Crystal  Space group  Functional  Remark  Energy of mixing ΔE_mix (reference states: Ge₂Bi₂Se₅ and Ge₂Sb₂Se₅, both in space group Cm) [meV/atom]
BiGe₂SbSe₅  Cm  DFT (LDA)  doubtful: the cell and its end members may not have kept one structure  1.925